{"formula": "vacant O site in amorphous InGaZnO4", "case": "realization no. 7 of the 168-atom cell", "xc": "r²SCAN + transition-state theory", "remark": "a learned potential made the glass; not checked against measurements; corrected for the glass's own relaxation", "log10 of the defect diffusivity in cm²/s, charge +2, 100 °C": -18.4, "log10 of the defect diffusivity in cm²/s, charge +2, 200 °C": -14.7, "log10 of the defect diffusivity in cm²/s, charge +2, 300 °C": -12.2, "log10 of the defect diffusivity in cm²/s, charge +2, 400 °C": -10.6}
{"formula": "GaMe2Cl adsorbed on α-cristobalite SiO2(101) with 4.9 single silanols per nm²", "case": "0.61 intact molecules per nm²", "xc": "r²SCAN+rVV10 in VASP", "remark": "this method missed its lab check; counts from the monomer, though the vapour can be largely dimers", "ΔE_ads (negative means binding) [eV]": -1.14}